Cs2KMg2H7 (space group I4/mmm) by r2SCAN => average Bader volume per Cs atom 35.8 Å³, average Bader volume per K atom 19.6 Å³, average Bader volume per Mg atom 6.3 Å³, average Bader volume per H atom 13.6 Å³
PdCr2Se4 (space group Fd-3m) by r2SCAN => average Bader volume per Pd atom 21.7 Å³, average Bader volume per Cr atom 10.7 Å³, average Bader volume per Se atom 25.5 Å³
Ca5YIn6 (space group Immm) by r2SCAN => average Bader volume per Ca atom 15.4 Å³, average Bader volume per Y atom 19.1 Å³, average Bader volume per In atom 39.8 Å³
Ca4AgIn3 (space group P4/mmm) by r2SCAN => average Bader volume per Ca atom 15.5 Å³, average Bader volume per Ag atom 36.4 Å³, average Bader volume per In atom 40.5 Å³
Ag5Ga4Sn (space group C2/m) by r2SCAN => average Bader volume per Ag atom 18.2 Å³, average Bader volume per Ga atom 17.0 Å³, average Bader volume per Sn atom 23.0 Å³
C18H18ClN3O4 (space group P1) by r2SCAN+rVV10 => average Bader volume per C atom 9.4 Å³, average Bader volume per H atom 6.0 Å³, average Bader volume per O atom 16.3 Å³, average Bader volume per N atom 13.1 Å³, average Bader volume per Cl atom 27.0 Å³
YAu2Zn3 (space group C2/m) by r2SCAN => average Bader volume per Y atom 15.5 Å³, average Bader volume per Au atom 25.2 Å³, average Bader volume per Zn atom 14.4 Å³
KCaIrH6 (space group F-43m) by r2SCAN => average Bader volume per K atom 17.3 Å³, average Bader volume per Ca atom 14.7 Å³, average Bader volume per Ir atom 19.5 Å³, average Bader volume per H atom 9.1 Å³
Cu3Pd4O12 (space group Im-3) by r2SCAN => average Bader volume per Cu atom 8.4 Å³, average Bader volume per Pd atom 11.1 Å³, average Bader volume per O atom 10.8 Å³
CsSrPuBr6 (space group P-31c) by r2SCAN+U => average Bader volume per Cs atom 41.4 Å³, average Bader volume per Sr atom 19.8 Å³, average Bader volume per Pu atom 21.7 Å³, average Bader volume per Br atom 44.9 Å³
C7H10N2O (space group Pca21) by r2SCAN+rVV10 => average Bader volume per C atom 9.4 Å³, average Bader volume per H atom 5.4 Å³, average Bader volume per O atom 16.1 Å³, average Bader volume per N atom 13.7 Å³
HfNiRhIr (space group Pmmm) by r2SCAN => average Bader volume per Hf atom 11.4 Å³, average Bader volume per Ni atom 11.8 Å³, average Bader volume per Rh atom 16.0 Å³, average Bader volume per Ir atom 18.5 Å³
CrPd5Pt2 (space group Pbam) by r2SCAN => average Bader volume per Cr atom 10.0 Å³, average Bader volume per Pd atom 14.7 Å³, average Bader volume per Pt atom 17.5 Å³
ScHf3Al8 (space group R3m) by r2SCAN => average Bader volume per Sc atom 12.0 Å³, average Bader volume per Hf atom 18.1 Å³, average Bader volume per Al atom 17.6 Å³
AgMgTe2 (space group Amm2) by r2SCAN+rVV10 => average Bader volume per Ag atom 21.2 Å³, average Bader volume per Mg atom 6.8 Å³, average Bader volume per Te atom 38.7 Å³
KCdSbSe3 (space group P21/m) by r2SCAN+rVV10 => average Bader volume per K atom 21.7 Å³, average Bader volume per Cd atom 20.3 Å³, average Bader volume per Sb atom 23.4 Å³, average Bader volume per Se atom 36.5 Å³
C7H6N4 (space group P2_1/c) by r2SCAN+rVV10 => average Bader volume per C atom 10.4 Å³, average Bader volume per H atom 6.1 Å³, average Bader volume per N atom 13.1 Å³
Sc2Co5GeB2 (space group P4/mbm) by r2SCAN => average Bader volume per Sc atom 9.3 Å³, average Bader volume per Co atom 12.1 Å³, average Bader volume per Ge atom 14.7 Å³, average Bader volume per B atom 8.3 Å³
C5H6N2O4 (space group C2/c) by r2SCAN+rVV10 => average Bader volume per C atom 8.9 Å³, average Bader volume per H atom 5.5 Å³, average Bader volume per O atom 15.9 Å³, average Bader volume per N atom 6.7 Å³
CsRbAgF4 (space group Cmcm) by r2SCAN => average Bader volume per Cs atom 34.0 Å³, average Bader volume per Rb atom 26.8 Å³, average Bader volume per Ag atom 14.3 Å³, average Bader volume per F atom 15.6 Å³
NaPbInCl6 (space group P-31c) by r2SCAN+rVV10 => average Bader volume per Na atom 8.8 Å³, average Bader volume per Pb atom 24.5 Å³, average Bader volume per In atom 13.6 Å³, average Bader volume per Cl atom 32.3 Å³
K2Fe2O(AsO4)2 (space group Pnma) by r2SCAN+U => average Bader volume per K atom 20.5 Å³, average Bader volume per Fe atom 7.7 Å³, average Bader volume per As atom 7.9 Å³, average Bader volume per O atom 16.1 Å³
La2NiSnO6 (space group P2_1/c) by r2SCAN+U => average Bader volume per La atom 17.8 Å³, average Bader volume per Ni atom 8.8 Å³, average Bader volume per Sn atom 9.5 Å³, average Bader volume per O atom 12.6 Å³
Fe2NiIr (space group Cmmm) by r2SCAN => average Bader volume per Fe atom 10.1 Å³, average Bader volume per Ni atom 12.0 Å³, average Bader volume per Ir atom 17.5 Å³
Ba5Sc6O14 (space group Cmc2_1) by r2SCAN => average Bader volume per Ba atom 25.7 Å³, average Bader volume per Sc atom 10.2 Å³, average Bader volume per O atom 19.3 Å³
Ca8InGa2 (space group C2/m) by r2SCAN => average Bader volume per Ca atom 19.1 Å³, average Bader volume per In atom 73.0 Å³, average Bader volume per Ga atom 61.5 Å³
BiRh(SeO3)3 (space group P2_12_12_1) by r2SCAN => average Bader volume per Bi atom 18.6 Å³, average Bader volume per Rh atom 11.9 Å³, average Bader volume per Se atom 16.2 Å³, average Bader volume per O atom 14.5 Å³
C13H16N2O3Pd (space group P-1) by r2SCAN+rVV10 => average Bader volume per N atom 16.0 Å³, average Bader volume per H atom 5.9 Å³, average Bader volume per Pd atom 18.9 Å³, average Bader volume per C atom 9.3 Å³, average Bader volume per O atom 15.7 Å³
Cs2RbNp3O12 (space group R-3m) by r2SCAN => average Bader volume per Cs atom 37.9 Å³, average Bader volume per Rb atom 24.9 Å³, average Bader volume per Np atom 13.4 Å³, average Bader volume per O atom 16.8 Å³
NaO3 (space group Imm2) by r2SCAN => average Bader volume per Na atom 8.5 Å³, average Bader volume per O atom 14.4 Å³
Hf2PtAu3 (space group P4mm) by r2SCAN => average Bader volume per Hf atom 12.6 Å³, average Bader volume per Pt atom 20.9 Å³, average Bader volume per Au atom 20.7 Å³
V6PdGe (space group Pm-3) by r2SCAN => average Bader volume per V atom 11.8 Å³, average Bader volume per Pd atom 20.0 Å³, average Bader volume per Ge atom 19.0 Å³